Calculated properties

r2SCAN+rVV10 gives C12H20N2O2 [P-1] a volume of 8.1 Å³/atom. r2SCAN+rVV10 gives monoclinic PuTl2Te3 [C2/m] a volume of 35.1 Å³/atom.